Simulation summary

cubic potassium trifluorozincate; DFT (r2SCAN); calculated least direct gap 6.61 eV
Zr3Co2 (No. 71); DFT (r2SCAN); volume 17.5 Å³/atom
Ni2AuZn8 (C2/m); DFT (r2SCAN); width of hyperbolic range 0.00 eV; mean interband ε2 from 800 to 2500 nm 35
Tl2CeNpO6 (No. 225); r²SCAN+U; electrons per atom (filled shells, Ce 4f) 0.9; band centre from the valence band top (filled shells, Ce 4f) -1.79 eV; electrons per atom (filled shells, Np 6d) 1.7; band centre from the valence band top (filled shells, Np 6d) -3.82 eV; electrons per atom (filled shells, Np 5f) 3.5; band centre from the valence band top (filled shells, Np 5f) -1.81 eV
BaTh2S5 (P21/c); r²SCAN+rVV10; electron density of states mass 0.85 m_e; effective density of conduction states at 300 K 2e+19 per cm³; distance to the next conduction band 0.25 eV; hole mass 0.96 m_e; hole density of states mass 0.90 m_e; effective density of valence states at 300 K 2.2e+19 per cm³
CsCuCrTeSe2 (No. 11); r²SCAN+rVV10; formation energy -0.79 eV/atom
Nb2RhPt (No. 139); DFT (r2SCAN); unscreened plasma energy of free electrons 7.12 eV; least unscreened plasma energy over polarisations 7.06 eV; lowest plasmon 13.03 eV; plasmonic quality −ε1/ε2 at 633 nm 0.12; sunlight absorbed by an opaque piece 35 %; daylight through a 10 nm film 13 %
La4PdAg3 (No. 25); DFT (r2SCAN); elastic constant (C44) 14.2 GPa; elastic constant (C55) 2.6 GPa; elastic constant (C66) 16.6 GPa
CsKOsBr6 (C2); hybrid DFT (HSE06); calculated least direct gap 1.64 eV
Fr2PdCl5 (No. 123); r²SCAN+rVV10; energy above hull 0.0 meV/atom; density 4.53 g/cm³
low-temperature Ni3Sn2; DFT (r2SCAN); resistivity times mean free path along worst axis 19.8 ×10⁻¹⁶ Ω m²
SrGa4Sn4 (P42/nmc); DFT (r2SCAN); quadrupole coupling size (Ga) 13.2 MHz; highest NQR line (Ga) 7.34 MHz; field gradient Vzz (Sn) -6.84 ×10²¹ V/m²; field gradient's asymmetry (Sn) 0.50